Simulation summary

ordered Si0.125Ge0.875 (Cm), -1% biaxial strain in the (010) plane | r2SCAN | a-axis length 14.67 Å | b 3.988 Å | cell length c 6.809 Å | density 5.049 g/cm^3 | ⟨dNN⟩ 2.413 Å | shortest center-to-vertex distance in the Ge coordination polyhedron 2.390 Å
Hf1 S4 W1 (C2/m) | rev-vdW-DF2 | density 6.977 g/cm^3 | ⟨dNN⟩ 2.458 Å | a-axis length 13.06 Å | b 3.384 Å | cell length c 5.896 Å | cell angle beta (conventional cell) 116.3 deg